First-principles data

crystal, method, remark, dissociation energy at 0 K [eV]
breakup of the free In(OAc)3⁻ ion into separated In(OAc)2 and OAc⁻ fragments, ωB97M-V//ωB97X-D3(BJ), not checked against measurements, 1.85
gas-phase dissociation ScCp3⁺ → ScCp2⁺ + Cp, ωB97M-V//ωB97X-D3(BJ), not checked against measurements, 1.37